DFT results

TASK predicts that interstitial C near the interface of SiO2 on 4H-SiC(1-100) (6.2 Å into the 4H-SiC from interface 2, bonded to 1 C + 2 Si at charge +2, bonded to 4 Si at charge -2) (remark: one site in one model; its depth differs with its charge; the same calculation in HSE06 missed its lab check) has a thermodynamic charge-state transition energy (0/-1) measured from the valence band top of 4H-SiC of 1.98 eV. HSE06 on r2SCAN geometries predicts that a Ga atom (bonded to 5 O; to 4 O without the defect; 3.15 Å from the defect) at an O vacancy holding one H (charge +1; as H on metal; the missing O was bonded to 3 Ga; nearest metals Ga at 1.7 Å, Ga at 2.7 Å, Ga at 2.8 Å, Ga at 3.1 Å and Ga at 3.4 Å) in amorphous Ga-Zn-O with Ga:Zn = 5:1 (remark: such values missed their lab check; a learned potential made the glass) has a ⁷¹Ga quadrupole coupling C_Q (eQV_zz/h) of -16.1 MHz. HSE06 ΔSCF on r2SCAN geometries predicts that Zr_La-Al_La in A-type lanthanum(III) oxide (charge -1, atom: Zr with 5 O at 2.06 to 2.38 Å and 1 Al at 3.17 Å, part of the defect) (remark: such values missed their lab check, which had only other elements) has a ΔE_B(Zr 3d) relative to Zr_La (q = +1) of -2.17 eV. r2SCAN molecular dynamics gives one impact of a neutral 25 eV Ar atom on H-passivated Si(111) (one H per top Si) after 5.2 per nm² of H-to-F exchange (incident along the normal, aimed at a point 0.1 Å from the highest Si atom, on a line that passes 0.10 Å from H 1.5 Å above the top and 0.10 Å from Si at the top, slab at 0 K, depths below the host's highest atom, negative above it) (remark: one trajectory, not a mean) a depth of the projectile at t = 35.3 fs of -1.27 Å, a depth of the projectile at t = 46.9 fs of -0.67 Å, a depth of the projectile at t = 114.7 fs of 0.00 Å, a depth of the projectile at t = 195.7 fs of -0.51 Å, a depth of the projectile at t = 249.7 fs of -1.72 Å and a depth of the projectile at t = 291.7 fs of -2.96 Å. r2SCAN+rVV10 gives a C atom (bonded to 3 H and C) of intact adsorbed Pt(MeCp)Me3 on pristine tungsten (110) substrate (coverage 0.88 per nm²) (remark: partly dissociated, with a bond stretched by over 18%; at best metastable, as a reacted form is lower) a C-H bond length (min) of 1.09 Å, a largest bonded C–H distance of 1.11 Å, a bond length d(C-C) of 1.50 Å and a vertical offset Δz from the highest non-H atom of the pre-adsorption surface of 2.9 Å. rev-vdW-DF2//r2SCAN+rVV10 predicts that the removal of one surface atom as InBr(g) on InP(110) surface carrying 1.4 adsorbed bromine atoms per nm², with no adsorbates beforehand (1.47 nm² cell) (remark: not checked against measurements; an upper bound) has an energy required for removal at the least strongly held site found, any ligands being taken from the surface of 2.10 eV. PBEsol gives the band of the symmetric Mo-C stretch of C bonded to three Mo, O and W (mixed with the symmetric Mo-O stretch of O bonded to C and three Mo; the lower in wavenumber of 2 such; one mode per cell) at the reacting site after the step W(CO)6 → W(CO)5* + CO* on pristine Mo(110) slab (1.1 nm² cell) (remark: not checked against measurements; the product may have lower forms) an integrated IR absorption intensity per cell, polarised along the surface normal of 0.0 km/mol. HSE06 predicts that Nb_Zr-Ga_Zr in monoclinic zirconium oxide (charge +1, spin 1/2, about C1 symmetry) (remark: a lower, rearranged state exists) has a summed spin population Σρ(Ga) of -0.01 electrons, a summed spin population Σρ(Nb) of 0.00 electrons, a summed spin population Σρ(O) of 1.03 electrons and a summed spin population Σρ(Zr) of -0.03 electrons. ωB97M-V/SMD//B3LYP-D4 gives the aqueous cleavage of the Ge-O bond of Ge(OH)3-OSiH3 (a cluster model of SiGe's oxide) by water (no further explicit waters, etchant at 1 mol/L, direct path with no adduct) (remark: this method missed its lab check) a Gibbs free energy of activation ΔG‡ at 25 °C for the greatest climb from the reactants or any previously reached minimum of 106.5 kJ/mol and a decadic logarithm of the Eyring–Polanyi rate per bond in s⁻¹ at 25 °C in neat water of -5.9. r2SCAN with HSE06 band edges gives Cd_Y in trigonal yttrium oxide fluoride (remark: a charge may not be stable; the host's gap may be too narrow; the carriers probably lie mostly on the host's atoms; this method missed its lab check) a (0/-) charge transition level above the VBM of 1.24 eV and a (0/-) charge transition level below the CBM of 5.40 eV. HSE06 on r2SCAN+rVV10 geometries gives wurtzite AlN doped with Si (6.25% of cation sites), charge-compensated by cation vacancies (2.08% of cation sites) ((0001) film at 0% biaxial strain, one quasi-random Al44Si3N48 cell, uniform polarization reversal through the layered hexagonal structure) (remark: not checked against measurements) a polarization switching barrier of 404.3 meV per formula unit. r²SCAN gives the recoil ejection of Hf from the surface of Cl-exchanged hydroxylated monoclinic HfO2(-111) slab with 2.3 terminal and 2.3 bridging OH nm⁻² and 0.8 Cl nm⁻² in place of OH (kick along the outward normal to the Hf atom, which has 6 Hf-O and 1 Hf-Cl bonds to the surface and lies 1.91 Å below the highest atom, 1.31 nm² cell at 0 K) a ⟨d(Hf-O)⟩ to the surface before the kick of 2.13 Å, a Hf–Cl internuclear separation for the bond holding it to the surface before the recoil is applied of 3.25 Å, a Bader charge on the kicked Hf atom before the kick of 2.64 e, a mean partial charge from Bader analysis on the chlorine attached to it before momentum transfer of -0.74 e and a mean partial charge from Bader analysis on the oxygen attached to it before momentum transfer of -1.31 e.